Simulation summary

Calculations on Co2Pd2Ni3 in R3m, rhombohedral with BEEF-vdW yield a density of states N(E) averaged over approximately E_F ± 0.4 eV of 1.321 states/eV per atom, a near-E_F spin polarization of -65.87 % and a max. atomic spin moment m_s of 1.854 μB.

With r2SCAN+rVV10, we obtain for Au replacing Ni in ScNi4Ga in F-43m, cubic (1 in 16) a substitutional energy of 0.46 eV.

Calculations on the (0001) NbNi3 surface in R-3m, rhombohedral (12.8 Å film) with r²SCAN yield an E_surf of 2.28 J/m2.

Calculations on CdZnGe2As4 in I-4 with PET-OMat-S (machine-learned potential) yield a volume per atom of 25.0 Å³/atom.

Calculations on ScNiGa2 in Cmcm, orthorhombic with BEEF-vdW yield a density of states N(E) averaged over approximately E_F ± 0.2 eV of 0.406 states/eV per atom.

With TASK, we obtain for the (001) Ti2GeO6 surface in P42/mnm, tetragonal (8.8 Å film) an electron affinity (EA) of 4.10 eV.

Calculations on Fe5Pt2Pd2Ni in P4mm with SevenNet-0 (machine-learned potential) yield a formation energy of -0.09 eV atom⁻¹.

With OFR2, we obtain for a (100) film of Co2PtSi2 (about 13 Å thick (on the ordered crystal's own axes), with Ru for the outermost Co) a density of states N(E) averaged over approximately E_F ± 0.2 eV of 0.649 states/eV per atom.

With MACE-MPA-0 (machine-learned potential), we obtain for the (10-10) surface of SrPt2Ge in P63/mmc (11.3 Å film) (remark: doubtful: the cell's symmetry or starting geometry may have kept it from a lower structure) an E_surf of 1.22 J/m2.

With HSE, we obtain for the (11-20) Nb2Ru surface in P-3m1, trigonal (9.0 Å film) (remark: doubtful: it includes the strain energy of another functional's geometry) an E_surf of 2.72 J/m2.

Calculations on SrAs2O6 in P63/mcm, hexagonal with HSE yield a volume per atom of 12.4 Å³/atom.

With r2SCAN+D3(BJ), we obtain for a neutral missing Te atom (site 2 of 3) in Pt5S4Se3Te3 in P3m1, trigonal (45-atom cell) (remark: doubtful: the average over energy may be far from the value at the Fermi level itself, and can even change the other way) a density of states N(E) averaged over approximately E_F ± 0.4 eV of 0.275 states/eV per atom.

With HSE, we obtain for Ni substituting for Co in HfFeCo4 in F-43m (1 in 16) (remark: doubtful: the cells may be in different spin or electronic states, so their differences needn't come from the stated change) a substitutional energy of -0.65 eV.

Calculations on Pt substituting for Ti (3-fold site) in Ti3C2Si in P63/mmc (1 in 24) with GGA-PBEsol yield a density of states N(E) averaged over approximately E_F ± 0.4 eV of 0.332 states/eV per atom.

Calculations on a neutral missing Na atom in NaSrAs in F-43m, cubic (24-atom cell, from the pure elements) with r²SCAN yield a formation energy of 2.19 eV.

Calculations on the (10-11) Ag2Cu5 surface in R-3m, rhombohedral (11.5 Å film) with GGA-PBEsol yield an E_surf of 1.25 J/m2.